First-principles data

| Crystal | Symmetry | Method | Isochoric specific heat at 298 K [J/(g K)] |
|---|---|---|---|
| CuLi6B4O10 | P-1 | r²SCAN | 1.05 |
| tetragonal SrCrF$_4$ | I4/mcm, no. 140 | r2SCAN+U | 0.606 |
| tetragonal K$_2$HgSnSe$_4$ | I$\bar{4}$2m, no. 121 | r2SCAN+rVV10 | 0.271 |
| tetragonal AgZnPS$_4$ | I$\bar{4}$, no. 82 | r²SCAN | 0.458 |
| orthorhombic potassium triniobate (KNb$_3$O$_8$) | Cmcm, no. 63 | r²SCAN | 0.512 |
| tetragonal NiAlCrO$_4$ | P4$_1$22, no. 91 | r2SCAN+U | 0.605 |
| BaMg2Si2O7 | C2/c | r²SCAN | 0.576 |
| monoclinic Ba$_3$V$_4$O$_{13}$ | C2/c, no. 15 | r²SCAN | 0.455 |
| FrNiAlF6 | Imma | r2SCAN+U | 0.435 |
| MnCr2Se3S | Cm | r²SCAN | 0.379 |
| low-temperature NaTiSi$_2$O$_6$ pyroxene | - | r2SCAN+U | 0.746 |
| monoclinic AgGaTeS | Cc, no. 9 | r2SCAN+rVV10 | 0.278 |
| monoclinic lanthanum orthotantalate (LaTaO$_4$) | C2/c, no. 15 | r²SCAN | 0.303 |
| orthorhombic NaLiBeF$_4$ | Pnma, no. 62 | r²SCAN | 1.17 |
| olivine MgNiSiO$_4$ | - | r2SCAN+U | 0.680 |
| tetragonal ordered CuGa$_{0.5}$Al$_{0.5}$S$_2$ | I$\bar{4}$, no. 82 | r²SCAN | 0.499 |